wurtzite-type Al0.67Sc0.33N with yttrium substituted on 16.7% of the cation sites, (0001) film, equibiaxial strain -1%, one SQS realization, cell contents Al24Sc16Y8N48 by r2SCAN+rVV10 (remark: this method missed its lab check) → basal-plane high-frequency permittivity ε∞,11, 3 ∥ c 5.39, extraordinary component of the high-frequency dielectric tensor, E ∥ c 5.56
baddeleyite-type TiO2 with 6 Zr for Ti in 8 formula units, single quasirandom configuration, fully relaxed at zero pressure by LDA (remark: not checked against measurements; these methods wrongly put other TiO2 phases below rutile; the baddeleyite-type cell's phonons weren't tested) → energy with the rutile phase taken as zero -209.4 meV per formula unit
a-InGaZnO4 with 6.9 OH/nm², reaction O-H* + Hf(NMe2)4 → O-Hf(NMe2)3* + HNMe2 (first ligand exchange), 1.16 nm² surface cell by r2SCAN+rVV10 (remark: one patch of a glass that a learned potential made) → Bader charge of the reacting O atom at the transition state -1.33 e, Bader charge of the reacting H atom at the transition state 0.59 e, Bader charge of the reacting Hf atom at the transition state 2.48 e, Bader charge of the reacting N atom at the transition state -1.25 e
wurtzite AlN [P63mc], vacancy of N next to interstitial H, in its lowest form at each charge by DD-r2SCAN (remark: not checked against measurements) → (-/0) acceptor level above the valence band 5.30 eV, linear pressure coefficient of ε(0/-1) − E_VBM 7 meV/GPa, pressure coefficient of the energy separation from the (0/-1) level up to the CBM 37 meV/GPa
tetragonal Ti2CN [I4_1/amd], vacancy-mediated migration of Ru, ordered alloy, substitutional on the Ti site, paired with a Ti vacancy by PBEsol on r2SCAN geometries (remark: the same calculation in r2SCAN missed its lab check; diffusion in real samples may be far faster) → diffusion activation energy at the equilibrium vacancy concentration, bulk Ti reference 9.99 eV
an isolated pair of neutral C and Ni atoms, lowest electronic state found by scalar-relativistic r2SCAN → ε_HOMO(R = 1.4 Å) -5.22 eV
loss of one F atom from adsorbed SiHF2 to the surface, forming SiHF* and F*, on Si-terminated WSi2(112) in the tetragonal phase by rev-vdW-DF2 (remark: this method missed its lab check; the surface itself rearranges; no saddle, as the path falls straight to the products) → ΔE_max of the proposed path vs. adsorbed reactant 0.26 eV
CO2/β-Ga2O3(010) (clean surface), molecular adsorbate, areal density 0.73 nm⁻² by r2SCAN+rVV10 (remark: the surface is metastable, as it has a lower form) → ΔE_ads (negative means binding) -1.70 eV
Si3≡C• dangling bond near the SiO2/4H-SiC polar-face interfaces, model 4, 0.8 Å into the 4H-SiC from interface 2, the C face, (000-1), of 4H-SiC against SiO2, total charge 0, reaction: C• + H2 → C-H + H by HISS (remark: one path at one site in one model; the reactants have a lower arrangement; the same calculation in HSE06 missed its lab check) → EIS relative to neutral DB + H2(g) 0.86 eV
Hf-doped wurtzite AlN with Hf on 6.25% of cation sites and charge-compensating vacancies on 2.08% of cation sites, single-domain (0001) epitaxial film, +1% biaxial strain, alloy modeled by one Al44Hf3N48 SQS by r2SCAN+rVV10 (remark: this method missed its lab check) → effective thin-film piezoelectric coefficient d33,f (substrate-clamped, along the surface normal) 6.57 pm/V
bare Rh(111), B atom (bonded to 3 H, and to 3 Rh of the surface) of intact adsorbed BH3, coverage 1.01 per nm² by RPBE ΔSCF on r2SCAN+rVV10 geometries (remark: its lab check passed, but had no case like this) → B 1s XPS peak position on a Fermi-referenced binding-energy scale calibrated with one measured line 189.19 eV
amorphous In-Ga oxide (In:Ga = 1:5), nearest metal to an H on metal at interstitial H (charge -1) by LAK ΔSCF on r2SCAN geometries (remark: not checked against measurements; a learned potential made the glass; some sites include a lasting rearrangement of the glass; most sites probably have a lower form) → 1-sigma scatter of the Ga 2p core-electron binding energy shift (ΔCEBE) across 8 sites where the atom concerned is gallium 0.11 eV